We ran DFT (LDA) on polar orthorhombic (Pca21) HfO2 with La on 6.25% of the cation sites and compensating vacancies on 1.56% of the O sites ((001) film at -2% biaxial strain, one quasi-random Hf30La2O63 cell, lowest unconstrained path found for polarization reversal in 32 formula units) (remark: not checked against measurements) and found that its polarization reversal barrier is 31.8 meV per formula unit.
When Sr-doped polar orthorhombic Hf0.5Zr0.5O2 (Pca2₁) with Sr on 3.12% of cation sites and charge-compensating vacancies on 1.56% of O sites (ε = -3% (biaxial), (111) film, Zr16Hf15SrO63 SQS supercell, uniform P reversal along the tetragonal-mediated path) is calculated with r2SCAN+rVV10 (remark: not checked against measurements; the tetragonal structure is distorted), the polarization reversal barrier is 49.1 meV per formula unit, the ΔE between final and initial polarization states, E_final − E_initial, with dopants kept on their original sites is 47.6 meV per formula unit, the spontaneous polarization Ps (half the switched charge along c) is 51.5 μC/cm² and the out-of-plane Ps is 31.0 μC/cm².
We ran DFT (LDA) on polar orthorhombic (Pca21) ZrO2 with uncompensated vacancies on 1.56% of the O sites ((001) film at +2% biaxial strain, Zr32O63 cell, uniform polarization reversal with the polar and spacer layers swapping roles) (remark: not checked against measurements) and found that its polarization reversal barrier is 35.5 meV per formula unit, its ΔE between final and initial polarization states, E_final − E_initial, with dopants kept on their original sites is 8.1 meV per formula unit and its spontaneous polarization Ps (half the switched charge along c) is 51.4 μC/cm².
We ran HSE06 on r2SCAN+rVV10 geometries on polar orthorhombic (Pca21) ZrO2 ((101) film at -1% biaxial strain, uniform polarization reversal with oxygen crossing the cation planes, through Pbcm) (remark: not checked against measurements) and found that its polarization reversal barrier is 156.7 meV per formula unit.
When Y-doped polar orthorhombic Hf0.5Zr0.5O2 (Pca2₁) with Y on 12.5% of cation sites and charge-compensating vacancies on 3.12% of O sites (film orientation (111), biaxial strain 0%, one Hf14Zr14Y4O62 SQS, switching path: uniform, via Pbcm, oxygen through the cation planes) is calculated with HSE06 on r2SCAN+rVV10 geometries (remark: not checked against measurements), the polarization reversal barrier is 194.6 meV per formula unit.
When Y- and Ta-codoped o-Hf0.5Zr0.5O2 (Pca2₁), Y at 6.25% and Ta at 6.25% of the cation sublattice (film orientation (001), biaxial strain 0%, one Hf14Zr14Y2Ta2O64 SQS, switching path: uniform, via Pbcm, oxygen through the cation planes) is calculated with DFT-r2SCAN (remark: not checked against measurements), the polarization reversal barrier is 160.0 meV per formula unit, the ΔE between final and initial polarization states, E_final − E_initial, with dopants kept on their original sites is 0.1 meV per formula unit and the spontaneous polarization Ps (half the switched charge along c) is 69.0 μC/cm².
We ran r2SCAN+rVV10 on Y- and P-codoped o-HfO2 (Pca2₁), Y at 6.25% and P at 6.25% of the cation sublattice (fully relaxed, one Hf28Y2P2O64 SQS, uniform shift-across (SA) switching path through Pbcm, O passing through the cation planes) (remark: not checked against measurements) and found that its polarization reversal barrier is 201.2 meV per formula unit, its ΔE between final and initial polarization states, E_final − E_initial, with dopants kept on their original sites is -3.7 meV per formula unit and its spontaneous polarization Ps (half the switched charge along c) is 82.0 μC/cm².
When wurtzite AlN with 16.7% Be and 16.7% Ti on the cation sublattice (stress-free, single Al32Be8Ti8N48 special quasirandom structure, lowest-barrier path found without constraints for polarization reversal in 48 formula units) is calculated with HSE06 on r2SCAN+rVV10 geometries (remark: not checked against measurements), the polarization reversal barrier is 57.6 meV per formula unit.
When wurtzite AlN with 16.7% Be and 16.7% Si on the cation sublattice (stress-free, single Al32Be8Si8N48 special quasirandom structure, lowest-barrier path found without constraints for polarization reversal in 48 formula units) is calculated with DFT-PBEsol (remark: not checked against measurements), the polarization reversal barrier is 78.7 meV per formula unit.
We ran DFT-r2SCAN on Y- and V-codoped o-Hf0.5Zr0.5O2 (Pca2₁), Y at 9.38% and V at 9.38% of the cation sublattice (stress-free, single Hf13Zr13Y3V3O64 special quasirandom structure, lowest-barrier path found without constraints for polarization reversal in 32 formula units) (remark: not checked against measurements; the polar phase is strongly distorted; the path passes a structure below both polar states) and found that its polarization reversal barrier is 15.3 meV per formula unit.
We ran DFT (LDA) on polar orthorhombic (Pca21) HfO2 with Al on 6.25% of the cation sites and Mo on 3.12% of the cation sites (stress-free, one quasi-random Hf29Al2MoO64 cell, uniform polarization reversal with oxygen crossing the cation planes, through Pbcm) (remark: not checked against measurements) and found that its polarization reversal barrier is 155.4 meV per formula unit, its ΔE between final and initial polarization states, E_final − E_initial, with dopants kept on their original sites is 11.3 meV per formula unit and its spontaneous polarization Ps (half the switched charge along c) is 73.0 μC/cm².
We ran DFT (LDA) on Pca2₁ Hf0.5Zr0.5O2 with 3.12% Y on cation sites and 1.56% F on anion sites (fully relaxed, one Zr16Hf15YO63F SQS, uniform shift-across (SA) switching path through Pbcm, O passing through the cation planes) (remark: not checked against measurements) and found that its polarization reversal barrier is 145.8 meV per formula unit, its ΔE between final and initial polarization states, E_final − E_initial, with dopants kept on their original sites is 0.5 meV per formula unit and its spontaneous polarization Ps (half the switched charge along c) is 65.9 μC/cm².